Simulation summary

tetragonal Al3Ru2 (No. 139), interstitial Ar, most stable site, Ar next to 2 Al and 4 Ru, host Al displaced off the lattice sites by r²SCAN (remark: rough, from a coarse k-mesh) => V_rel 26.3 Å³